Simulation summary

Calculations on the (010) facet of MnIrB [No. 63] (slab: large) with DFT (r2SCAN) yield an Ead of N using r²SCAN of -0.38 eV, an Ead of O using r²SCAN of 0.16 eV and a r2SCAN adsorption energy of N relative to that of O of -0.54 eV.
With r2SCAN+U, we obtain for Ba₄Fe₃Cr(SO₄)₈ [No. 1] a B0 of 46 GPa.
Calculations on Sc₃C₂Br [No. 164] with DFT (r2SCAN) yield a calculated band-gap energy of 0.9 eV.
Calculations on SnSb2O3(TeO3) [C2/m] with DFT (r2SCAN) yield a Wulff shape flatness of 1.11, a crystal elongation from the Wulff construction of 1.63 and an E_f of a 5 nm nanoparticle of -1.274 eV per atom.
With r2SCAN+rVV10, we obtain for AcP [No. 225] a net spin moment of 0.0 μB/atom.
Calculations on KBa₇Bi₃Se₃ [No. 146] with hybrid DFT (HSE06) yield a calculated Eg (direct) of 1.49 eV and a calculated band gap with SOC of 1.06 eV.
With DFT (r2SCAN), we obtain for Cs₃InTa₂F₁₄ [No. 11] a crystallographic density Dx of 4.75 g/cm3, an E_compound − E_competing phases of 28 meV atom⁻¹ and a cohesive energy per atom of 4.95 eV per atom.
Calculations on Ti₃Ag₂B₄ [No. 164] with DFT (r2SCAN) yield a modulus of rigidity (G) of 105 GPa and a Young's modulus of 260 GPa.
With hybrid DFT (HSE06), we obtain for Pb₂GeO₆ [No. 150] a calculated band-gap energy of 0.8 eV.
Calculations on the (11-20) facet of LuY₂In₃O₉ [No. 185] (slab: large) with the study of adsorption in HSE06+D4 (starting from r2SCAN's structures) yield an OH adsorption energy (HSE06+D4) of 1.25 eV.
With DFT (r2SCAN), we obtain for Li15MnPO7 [P1] a crystallographic density Dx of 2.09 g/cm3, an E_compound − E_competing phases of 163 meV atom⁻¹ and a cohesive energy per atom of 3.76 eV per atom.
Calculations on the (10-1) facet of Ca₄NiAu₇ [No. 1] (spin polarization neglected) with DFT (r2SCAN) yield a specific surface energy of 0.7 J/m².
With DFT (r2SCAN), we obtain for MgScHfN3 [C2/m] a cell volume per atom of 11 Å^3/atom.
Calculations on Ti₁₁Ta₇Sn₉C₁₂ [No. 157] with DFT (r2SCAN) yield a crystallographic density Dx of 8.82 g/cm3, an E_compound − E_competing phases of 19 meV atom⁻¹, a cohesive energy per atom of 6.55 eV per atom and a density of states at the Fermi energy of 0.41 per eV per atom.
With hybrid DFT (HSE06), we obtain for Fe3Al2Si3O12 [Ia-3d] a formation enthalpy of -2.6 eV per atom. When it is measured, the formation enthalpy is -5276 kJ/mol (almandine, 298 K).
With DFT (r2SCAN), we obtain for Ba₄Zn₄Ge₁₉ [No. 146] a modulus of rigidity (G) of 40 GPa and a Young's modulus of 99 GPa. When Ba4Zn4Ge19 (Pm-3n) is measured, the Young's modulus is 100 GPa (298 K, resonant ultrasound spectroscopy).
Calculations on the point defect Hᵢ in Sc₆Nb₂₁C₂₆ [No. 225] with DFT (r2SCAN) yield a H–host binding energy for a single guest atom of 1.08 eV, a relaxation volume of one H interstitial of 0.1 Å3 and a change in total magnetic moment of the cell on adding one H atom of 0.00 μB.
With r2SCAN+rVV10, we obtain for GaThTe₃ [No. 148] a cell volume per atom of 36 Å^3/atom.
Calculations on HfSiSe [No. 129] with r2SCAN+rVV10 yield a formation enthalpy of -1.1 eV per atom.
With DD-r2SCANH with spin-orbit coupling, we obtain for enargite-type Cu₃PS₄ a calculated band-gap energy of 2.2 eV.
With DFT (r2SCAN), we obtain for InCrNbO₇ [No. 29] a clamped-ion permittivity ε∞ computed with the r2SCAN functional of 4.48.
Calculations on Na₂AgSb [No. 63] with hybrid DFT (HSE06) yield a calculated band-gap energy of 1.1 eV.
With DFT (r2SCAN), we obtain for Ni4In2RhSbO12 [R3] a B0 of 182 GPa.
With DFT (r2SCAN), we obtain for CsNdTe2 [R-3m] a clamped-ion permittivity ε∞ computed with the r2SCAN functional of 5.85.
With HSE06+D3, we obtain for ZnHfO₃ [No. 148] a net spin moment of 0.0 μB/atom.
With DFT (r2SCAN), we obtain for the (210) facet of ReCoB [No. 62] (spin polarization neglected) a specific surface energy of 2.9 J/m².
With r2SCAN+U, we obtain for Sr₂FeScO₅ [No. 46] a modulus of rigidity (G) of 60 GPa and a Young's modulus of 154 GPa.
With DFT (r2SCAN), we obtain for CsSc₃Te₅ [No. 12] a crystallographic density Dx of 4.96 g/cm3, an E_compound − E_competing phases of 9 meV atom⁻¹ and a cohesive energy per atom of 4.16 eV per atom.
With DFT (r2SCAN), we obtain for YPaO4 [I41/amd] a static dielectric constant of 22.
Calculations on V6Mo5Ru [Immm] with DFT (r2SCAN) yield a modulus of rigidity (G) of 94 GPa and a Young's modulus of 251 GPa.
With DFT (PBEsol), we obtain for the (3-1-21) surface of Zr15WO9N16 [R3] (remark: may be polar) a specific surface energy of 1.8 J/m².
With DFT (r2SCAN), we obtain for Ag2Cd2InV3O12 [Cc] a cell volume per atom of 14 Å^3/atom.